Computed values

Task: estimate the DFT (r2SCAN) result for Sr(Zn) in ZnSe (zinc selenide) (remark: this charge state isn't settled).
Answer: d_min(Sr–Se), q = +1 2.83 Å and Sr off-site displacement, q = +1 0.91 Å